Simulation summary

Task: estimate the LDA on r²SCAN+rVV10 geometries result for a shorted capacitor of polar (Pca21) Hf0.5Zr0.5O2 (001) between W(110) electrodes (8 cation planes thick, ordered alloy, bcc W strained to fit the film, abrupt single-domain model, polarization counted from cubic fluorite, with Mo in place of the metal of the electrode's first plane at its top interface, polarized away from the top interface) (remark: the same calculation in HSE06 missed its lab check).
Answer: electron Schottky barrier height with polarization pointing away from the interface 1.31 eV, EC − EF at the interface that the polarisation points towards 1.69 eV, Schottky barrier for holes ΦBp (P away from the contact) 2.68 eV and hole Schottky barrier height with polarization pointing toward the interface 2.31 eV

Q: What does rev-vdW-DF2 give for *CHC → *C2 + *H over Ir(100)?
A: The TS C···H distance (bond cleavage) is 1.58 Å, the magnitude of the imaginary frequency at the transition state in the rigid-slab approximation is 873 1/cm, the total net Bader charge of the adsorbed species in the TS geometry is -0.54 e and the zero-point energy correction to the forward activation energy is -0.13 eV.

Q: What does r²SCAN+rVV10 give for the reaction TiH2* + F* + SiH4(g) → TiH3* + SiH3F(g) at a top Ti atom (originally bonded to 4 O and 2 F) on (101) facet of anatase TiO2, fluorinated with 10.3 F per nm² (1.16 nm² cell) (remark: not checked against measurements; a state may be metastable)?
A: The energy change on ligand uptake is 1.54 eV.

Q: What does r²SCAN on HSE06 geometries give for Hg_C in C (No. 227) (charge 0, spin 1, about C2v symmetry, nucleus: Hg with 4 C at 1.91 to 1.96 Å, part of the defect, 1.96 Å from the atom with the most spin) (remark: the isotropic part lacks core polarization)?
A: The ¹⁹⁹Hg isotropic hyperfine parameter a is -982 MHz and the anisotropic ¹⁹⁹Hg hyperfine constant b (A∥ = a + 2b) is -160 MHz.

Q: What does HSE06-D3(BJ)//r²SCAN+rVV10 give for the reaction Si3H8(g) → Si3H7* + H* (dissociative adsorption; Si3H7 goes to the Si rest atom and H to the Si adatom) at an adatom and the nearest rest atom (bare Si and bare Si) on clean Si(111)-(2×2) with adatoms (1.54 nm² cell) (remark: not checked against measurements)?
A: The binding energy before reaction (negative if bound) is -0.75 eV and the reaction energy relative to the separated reactants is -2.62 eV.

Task: estimate the rev-vdW-DF2 result for the dissociation of adsorbed CH3CH(CH3)OH into adsorbed CH3CH(CH2)OH and H on C6H6-precovered Mo(110) (1.7 C6H6 per nm²) (1.75 nm² cell).
Answer: TS C···H distance (bond cleavage) 1.53 Å, magnitude of the imaginary frequency at the transition state in the rigid-slab approximation 1093 1/cm, total net Bader charge of the adsorbed species in the TS geometry -0.46 e and zero-point energy correction to the forward activation energy -0.19 eV

Q: What does r²SCAN ΔSCF on r²SCAN+rVV10 geometries give for a Si atom (in a molecule with no bond to the surface; bonded to N and 3 C; one of 2 alike) of intact adsorbed SiMe3(NHSiMe3) on HfO2 (amorphous, 6.7 surface OH per nm²) (coverage 0.84 per nm²) (remark: its lab check passed, but had no case like this; one small patch, and a learned potential made the glass)?
A: The Si 2p3/2 core-level binding energy (CLBE, from the surface's pre-adsorption vacuum level, aligned to one measured peak) is 105.47 eV.

Q: What does r²SCAN with a full core hole give for an O atom (neighbours Ga at 1.81 Å (which has 4 O), Ga at 1.82 Å (5 O), Ga at 2.09 Å (6 O)) in amorphous Ga2O3 (defect-free, quenched sample 8, 1 eV broadening, energy scale calibrated to ZnO's measured peak) (remark: not checked against measurements; a learned potential made the glass)?
A: The O K-edge absorption cross section at the 1st of 3 peaks is 1.12 Mb, the cross section at the 2nd of 3 maxima in the O K-edge NEXAFS is 0.69 Mb and the O K-edge XAS peak height (absolute cross section, 3rd of 3 peaks) is 0.66 Mb.